First-principles data

* K2GeH2 in P-1, #2: r2SCAN, for the best-conducting or the mean polarisation photon energy at which transitions between bands give an ε2 of 1 for the best-conducting or the mean polarisation 3.30 eV, energy of the lowest plasmon for the best-conducting or the mean polarisation 1.52 eV
* ScVC2 (scandium vanadium carbide) in P6_3/mmc, #194: r²SCAN formation energy -0.65 eV/atom
* CdSb2Te4 in R-3m, #166, temperature: 600, bands: hse06, carriers: holes, doping: 19: perturbation theory (r2SCAN) electronic permittivity, as AMSET was given it 26.6
* AgMgF5 in C2/c: HSE calculated least direct gap 3.26 eV
* Y6Bi2O6Te in I4/mmm: r²SCAN density 6.55 g/cm³, energy above competing phases 1 meV/atom, cohesive energy 6.29 eV/atom, states at Fermi level 0.08 per eV per atom
* MgTa2Se4 (magnesium tantalum selenide) in Pnnm, #58, temperature: 300: r²SCAN lattice thermal conductivity along c at 300 K by the Boltzmann equation in r2SCAN 11.96 W/(m K)
* Cs6In3As5 (cesium indium arsenide) in Cmce, #64: r2SCAN+rVV10 volume 37.1 Å³/atom
* Rb5NiO4 (rubidium nickel oxide) in Pbca, #61: r2SCAN+U calculated band gap 1.64 eV